DFT results

PBEsol gives tetragonal Pt3P2 in P-4m2 a lowest zone-center optical phonon frequency (negative if imaginary) of -34.84 1/cm.
PBEsol predicts that Ge3Si2C in P3m1 has a lowest zone-center optical phonon frequency (negative if imaginary) of 68.63 1/cm.
PBEsol predicts that cubic Cs2FeCdC6N6 in Fm-3m (at 2 GPa) has a lowest zone-center optical phonon frequency (negative if imaginary) of -90.85 1/cm.
PBEsol predicts that LiO in P42/mnm (-0.8% uniaxial strain along [100]) has a lowest zone-center optical phonon frequency (negative if imaginary) of 116.2 1/cm.